r2SCAN meta-GGA predicts that YCr6Ge6 (100) (space group Amm2, No. 38) (outermost layer half a layer of YGe2, subsurface 3 Cr) has a surface formation energy of 1.53 J/m^2.
r2SCAN meta-GGA gives La2Pd3AuSn4 (112) (space group P-4m2, No. 115) (outermost layer PdSn, subsurface La2PdAuSn2) an outward displacement of the outermost Sn atoms relative to the slab centre of -0.05 angstrom and an outward displacement of the outermost Pd atoms relative to the slab centre of -0.46 angstrom.
r2SCAN with HSE06 band edges gives an indium self-interstitial in RbIn5S8 (space group C2/m, No. 12) (under the most favorable growth conditions for the defect) (remark: further charges may be stable) a defect formation energy with E_F halfway between the VBM and CBM of 0.12 eV.
r2SCAN+rVV10 gives AlHS (space group Pnnm) an E_exf per unit area of 14.7 meV Å⁻², an exfoliation energy per atom of 43 meV atom⁻¹, an IE (monolayer) of 7.38 eV, a 1L electron affinity of 3.05 eV and a layer thickness between outermost atomic planes of 4.59 angstrom.
r2SCAN meta-GGA predicts that Na2Mn(NH2)4 (10-1) (space group P21/c, No. 14) (outermost layer H, subsurface H (out of NaNH), NH2 (out of NaN3H3), H, NaN2H (out of NaN3H3), NaN (out of NaNH) and Mn) has an energy of occupied surface states above the valence band maximum of 0.33 eV and an average surface stress (f_xx + f_yy)/2 (positive in tension) of 0.1 N/m.
r2SCAN meta-GGA predicts that the (100) surface of SnF3 (space group Fm-3m) (ending in F over Sn2F4, from the bulk band edges) has a VBM depth below vacuum of 7.87 eV.
HSE06 hybrid DFT gives a scandium self-interstitial in cubic scandium(III) oxide a zero-phonon line for hole capture in charge state +2 of 4.01 eV, a lattice reorganization energy λ (h⁺ capture, initial q = +2) of 0.95 eV, a mean energy of the phonons coupled to hole capture by a centre of charge +2 of 68 meV, a lower limit on the Huang–Rhys factor for hole capture by a center of charge +2 of 13.9, a classical barrier ΔE_b for non-radiative hole capture in the +2 charge state of 2.47 eV and a luminescence peak if a centre of charge +2 captures a hole radiatively of 3.06 eV.
r2SCAN with HSE06 band edges gives a substitutional nitrogen impurity at the tellurium site in CoGeTe (space group Pbca, No. 61) a (+/0) level relative to the valence band maximum of 0.17 eV, a (+/0) level's depth below the conduction band minimum of 0.62 eV, a (0/-) level relative to the valence band maximum of 0.33 eV and a (0/-) level's depth below the conduction band minimum of 0.46 eV.
r2SCAN with HSE06 band edges predicts that Ga vacancy in GaAl3O6 (space group R-3) (in the growth that favours it most) (remark: further charges may be stable) has a defect formation energy with E_F halfway between the VBM and CBM of 2.15 eV.
r2SCAN with HSE06 band edges gives Ca vacancy in SrCa2O3 (space group P-3m1) a full width at half maximum of the emission band at 300 K for electron capture at charge -1 of 0.60 eV.
r2SCAN with HSE06 band edges gives Sm vacancy in K3Sm(PO4)2 (space group P21/m) (in the growth that favours it most) (remark: further charges may be stable; By its imaginary polar vibration the perfect crystal would distort at 0 K, and these numbers are for the undistorted form) a formation energy in the +1 charge state with the Fermi level at the valence band maximum of 6.57 eV, a formation energy in the -2 charge state with the Fermi level at the valence band maximum of 7.23 eV and a formation energy in the -3 charge state with the Fermi level at the valence band maximum of 9.80 eV.
r2SCAN with HSE06 band edges gives a substitutional nitrogen impurity at the oxygen site in monoclinic monocalcium gallate (crystallographic site 4e, x/a = 0.14, y/b = 0.74, z/c = 0.07) a zero-phonon line for hole capture in charge state -1 of 2.93 eV, a lattice reorganization energy λ (h⁺ capture, initial q = -1) of 1.13 eV, a mean energy of the phonons coupled to hole capture by a centre of charge -1 of 52 meV, a lower limit on the Huang–Rhys factor for hole capture by a center of charge -1 of 21.6, a classical barrier ΔE_b for non-radiative hole capture in the -1 charge state of 0.72 eV and a luminescence peak if a centre of charge -1 captures a hole radiatively of 1.80 eV.
r2SCAN meta-GGA gives Nb2Cr2C3 (space group C2/m, No. 12) a total magnetic moment per atom of 0.00 μ_B/atom.
r2SCAN with HSE06 band edges predicts that a substitutional titanium impurity at the lanthanum site in hexagonal lanthanum(III) oxide has a zero-phonon line for hole capture in charge state 0 of 4.24 eV, a lattice reorganization energy λ (h⁺ capture, initial q = 0) of 1.28 eV, a mean energy of the phonons coupled to hole capture by a centre of charge 0 of 67 meV, a lower limit on the Huang–Rhys factor for hole capture by a center of charge 0 of 19.1, a classical barrier ΔE_b for non-radiative hole capture in the 0 charge state of 1.72 eV and a luminescence peak if a centre of charge 0 captures a hole radiatively of 2.96 eV.
r2SCAN meta-GGA predicts that Ca2Co12P7 (0001) (space group P-6, No. 174) (outermost layer CaCo6P4, subsurface CaCo6P3) has a workfunction of 4.27 eV.
r2SCAN+rVV10 predicts that Co2PtTe6 (space group P-31m) has an E_exf per unit area of 37.5 meV Å⁻², an exfoliation energy per atom of 162 meV atom⁻¹, a monolayer DOS at E_F of 0.42 per eV per atom, a work function of the layer of 5.15 eV and a layer thickness between outermost atomic planes of 2.92 angstrom.
r2SCAN+rVV10 gives a self-localized hole in CdZn4Te4Se (space group Imm2, No. 44) (remark: no self-trapped carrier was found) a self-trapping energy of 0.00 eV.
r2SCAN meta-GGA predicts that a (001)-oriented surface of Rb2U2O7 (rubidium diuranate) (space group P21/c, No. 14) (outermost layer half a layer of O, subsurface O and O, from the bulk band edges) has a VBM depth below vacuum of 5.15 eV.
HSE06 hybrid DFT gives the random-alloy phase of RuSi0.375Ge0.625 (space group P213, No. 198) a calculated direct gap E_g^dir of 0.76 eV and a calculated band gap bowing parameter of 0.13 eV.
r2SCAN with HSE06 band edges predicts that a copper interstitial defect in AgNO3 (lunar caustic) (space group R3c, No. 161) (in equilibrium with the host's decomposition products) (remark: further charges may be stable) has a defect formation energy with E_F halfway between the VBM and CBM of 2.84 eV.
r2SCAN with HSE06 band edges gives an aluminum self-interstitial in ordered Ga0.25Al0.75N (space group Cm, No. 8) (remark: further charges may be stable) an unpaired-electron count n_unp at a net charge of +3 of 0.00, an unpaired-electron count n_unp at a net charge of +1 of 0.00, an unpaired-electron count n_unp at a net charge of 0 of 1 and an unpaired-electron count n_unp at a net charge of -1 of 0.00.
HSE06 hybrid DFT gives a hydrogen interstitial defect in SrCa8As6 (space group R-3, No. 148) a (+/-) level relative to the valence band maximum of 0.85 eV and a (+/-) level's depth below the conduction band minimum of 1.20 eV.
HSE06 hybrid DFT predicts that LiGe2N3 (110) (space group Cmc21, No. 36) (outermost layer LiGeN, subsurface N, from the bulk band edges) has a CBM depth below vacuum of 2.14 eV.
r2SCAN+rVV10 gives CdZnTeSe (001) (space group Cc, No. 9) (outermost layer Zn (out of CdZn), subsurface TeSe, from the bulk band edges) a VBM depth below vacuum of 5.46 eV.
r2SCAN meta-GGA gives a neutral phosphorus vacancy defect in Ag3SnP7 (space group P21/m, No. 11) (Wyckoff position 4f at (0.28, 0.09, 0.2), in the P-rich limit) an E_f (unrelaxed) of 2.00 eV and a ΔM_net of 1 μB.
r2SCAN meta-GGA gives the (100) surface of Sr3Zn2In4 (space group C2/m) (ending in half a plane of Sr over In) an average surface stress (f_xx + f_yy)/2 (positive in tension) of 0.1 N/m.
r2SCAN meta-GGA predicts that TiCoP (100) (space group Pnma, No. 62) (outermost layer Ti, subsurface Co) has a workfunction of 2.93 eV.
HSE06 hybrid DFT predicts that a random alloy of GeSe0.75S1.25 (space group I-42d) has a calculated VBM–CBM gap of 2.84 eV.
HSE06 hybrid DFT predicts that Sr on Hf's site next to Ti on Hf's site in HfO2 (space group Pca21) (remark: the host may rearrange around Sr_Hf–Ti_Hf(+2); shallow levels aren't counted) has an upper limit of the stable charge-state range of 2 e.
HSE06 hybrid DFT predicts that Te vacancy in MgCdTe2 (space group P-4m2) (remark: further charges may be stable) has a (2+/0) level relative to the valence band maximum of 1.25 eV, a (2+/0) level's depth below the conduction band minimum of 1.12 eV, a (0/2-) level relative to the valence band maximum of 2.26 eV and a (0/2-) level's depth below the conduction band minimum of 0.11 eV.
r2SCAN meta-GGA gives Sc5Ge3 (10-11) (space group P63/mcm, No. 193) (outermost layer half a layer of Sc, subsurface Ge, Sc, ScGe, Sc, Ge and 2 Sc) an outward displacement of the outermost Sc atoms relative to the slab centre of -0.30 angstrom.
HSE06 hybrid DFT gives the random-alloy phase of Gd0.75Y1.25Ti2O7 (space group Fd-3m, No. 227) a calculated VBM–CBM gap of 4.47 eV.